Simulation summary

[rev-vdW-DF2] H abstraction from adsorbed BHOC(CH3)(CHC(CH3)(O)), giving BOC(CH3)(CHC(CH3)(O))* + H*, on Rh(100) (remark: not checked against measurements; a bond is so stretched that an adsorbate may be little more than its pieces): reaction energy E_rxn, non-interacting separate adsorbates = -0.86 eV